Computed values

At the LDA on r2SCAN+rVV10 geometries level, a ferroelectric Pca2_1 Hf₀.₅Zr₀.₅O₂(001) film sandwiched between W(110) electrodes under short-circuit conditions (8 cation planes thick, ordered alloy, at +2% biaxial strain, bcc W strained to fit the film, abrupt single-domain model, polarization counted from cubic fluorite) (remark: not checked against measurements) shows a normal component of the electric field within the film (negative if directed against the polarisation) of 1.7 MV/cm.
At the r2SCAN+rVV10 level, a shorted capacitor of wurtzite Al0.67Sc0.33N (0001) between Ru(0001) electrodes (6 cation planes thick, ordered alloy with zigzag chains of the rarer cation, hcp Ru strained to fit the film, abrupt single-domain model) (remark: not checked against measurements; the film is so thin that its interfaces distort its middle) shows a normal component of the electric field within the film (negative if directed against the polarisation) of 4.0 MV/cm.
According to RPBE on r2SCAN+rVV10 geometries, a ferroelectric Pca2_1 Hf₀.₅Zr₀.₅O₂(001) film sandwiched between Mo(110) electrodes under short-circuit conditions (8 cation planes thick, ordered alloy, bcc Mo strained to fit the film, abrupt single-domain model, polarization counted from cubic fluorite, with 1/2 O removed for each outermost cation at its top interface, polarized away from the top interface) (remark: not checked against measurements) has a normal component of the electric field within the film (negative if directed against the polarisation) of -0.2 MV/cm.
According to PBEsol on r2SCAN+rVV10 geometries, a short-circuited Pd(111)/wurtzite Al₀.₆₇Sc₀.₃₃N(0001)/Pd(111) capacitor (8 cation planes thick, ordered alloy with zigzag chains of the rarer cation, fcc Pd strained to fit the film, abrupt single-domain model) (remark: not checked against measurements) has a normal component of the electric field within the film (negative if directed against the polarisation) of -1.4 MV/cm.